DFT results

tetragonal CaCrNiP2 in I-4m2 by r2SCAN => mean Ca Bader volume 13.6 Å³, mean Cr Bader volume 10.8 Å³, mean Ni Bader volume 12.7 Å³, mean P Bader volume 22.3 Å³